1. fluorinated wurtzite ZnO(0001), with 5.6 bridging F per nm², recoil ejection of O from the surface, O knocked outward at 0° to the surface normal, starting 1.69 Å below the highest atom, 4 O-Zn bonds to the substrate, 1.08 nm² supercell at 0 K: DFT (r2SCAN) pre-kick mean O-Zn bond length to the surface 2.02 Å, net Bader charge of the kicked oxygen atom prior to recoil -1.25 e, mean Bader charge on the bonded Zn neighbors before the kick 1.32 e